interstitial Li in amorphous Ir45Ta55, largest interstitial voids as initial sites, relaxed, arithmetic mean over sites
functional: r2SCAN
remark: a learned potential made the glass
Bader charge of Li (at the easiest hop's saddle): 0.81 e
Bader volume of Li (at the easiest hop's saddle): 2.7 Å³
magnetic moment of Li (at the easiest hop's saddle): 0 μB
distance from Li to its nearest atom (at the easiest hop's saddle): 2.27 Å

bond scission of adsorbed Al(CH3)2F that gives Al(CH3)2* and F* on rhodium (100)
functional: optB88-vdW//rev-vdW-DF2
remark: the same calculation in rev-vdW-DF2 missed its lab check; only an estimate, as no saddle converged; a reactant or product has no intact minimum
energy of the transition state relative to the gas-phase reactant: -0.37 eV